We ran HSE06@PBE on the ordered Mg0.5Zn0.5O (11-20) surface (space group P-6m2) (d_slab = 7.0 Å) and found that its valence band maximum below the vacuum level is 6.29 eV. We ran HSE06@PBE on the thortveitite-type In2Si2O7 (1 1 0) surface (d_slab = 10.3 Å) and found that its valence band maximum below the vacuum level is 8.67 eV. We ran PBE+D3(BJ) on an atomically thin sheet of HfPtS4 (space group P2/m) (layer number N = 1) (remark: doubtful: the cell's symmetry or starting geometry may have kept it from a lower structure) and found that its valence band maximum below the vacuum level is 5.98 eV. We ran GGA-PBEsol on the Al2GaPAs2 (1 0 0) surface (space group Imm2) (d_slab = 7.9 Å) and found that its valence band maximum below the vacuum level is 5.33 eV. When the (110) surface of zinc-blende SiGe (space group F-43m) (4.0 Å film, hydrogen-capped) is calculated with GGA-PBE, the valence band maximum below the vacuum level is 5.04 eV. We ran GGA-PBEsol on the ordered Sc0.75Al0.25N (0 1 0) surface (space group C2/m) (d_slab = 6.2 Å) and found that its valence band maximum below the vacuum level is 3.53 eV. We ran LDA on the ScCu3In2O6 (0 1 0) surface (space group C2/m) (d_slab = 9.8 Å) and found that its valence band maximum below the vacuum level is 4.81 eV. We ran GGA-PBE on a sheet of Sb4AsTe4Br (remark: doubtful) and found that its valence band maximum below the vacuum level is 5.22 eV. When the LiAlO2 (0 0 1) surface (space group P41212) (d_slab = 4.7 Å) is calculated with revPBE+D3(BJ), the valence band maximum below the vacuum level is 5.99 eV. When the (010) surface of Bi2Sb2Se3Te3 (space group Cm) (4.2 Å film) is calculated with PBE+D3, the valence band maximum below the vacuum level is 5.08 eV. When the BAlNP (11-20) surface (space group R3m) (d_slab = 4.7 Å) is calculated with HSE06@PBE, the valence band maximum below the vacuum level is 5.71 eV. When an atomically thin sheet of CrSiTe3 is calculated with GGA-PBE, the valence band maximum below the vacuum level is 4.99 eV. We ran PBEsol+D3(BJ) on an atomically thin sheet of LuTlAsCl (space group R3m) (layer number N = 1) (remark: doubtful) and found that its valence band maximum below the vacuum level is 5.07 eV. We ran GGA-PBEsol on the (10-10) surface of AgRhO2 (space group P63/mmc) (5.3 Å film) and found that its valence band maximum below the vacuum level is 4.81 eV. We ran optB88-vdW on a sheet of WMoS2Se2 (space group Cm) (2 layers) and found that its valence band maximum below the vacuum level is 5.42 eV. When an atomically thin sheet of BiInI2Br4 (space group P1) (3 ML) is calculated with PBE0@PBE, the valence band maximum below the vacuum level is 7.65 eV.